compound; system; functional; remark; binding energy of the W 4f7/2 photoemission line (zero at the Fermi level, calibrated using one measured line) [eV]; W 4f7/2 chemical shift referenced to the substrate's own W 4f7/2 line [eV]
bare W(110) slab; "surface W atom (bonded to 10 W, and to N of the adsorbate; level with the adsorbate-free surface's top heavy atom; one of 2 alike) beside the adsorbed product of the step N2H4 → NHNH2* + H* (N2H4 dissociates at a bond to H), areal coverage of 0.88 per square nanometer"; PBEsol ΔSCF on r²SCAN+rVV10 geometries; "its lab check passed, but had no case like this; the product may have lower forms"; 31.23; -0.16